Calculated properties

| Crystal | Case | Method | d(H–S) at the defect [Å] | net integrated spin magnetization [μ_B] |
|---|---|---|---|---|
| 2H-WS2 | Va_{W}–H_{i} center, 2H structure with measured lattice constants, Cs-symmetric defect in charge state -2 | r²SCAN | 1.353 | 1 |